Computed values

Within r2SCAN+rVV10, a surface N atom (bonded to 3 Ga; level with the surface's top heavy atom; one of 6 alike) of bare GaN(10-10) is found to have a shortest bond length N-Ga of 1.81 Å and a longest bond length N-Ga of 1.88 Å.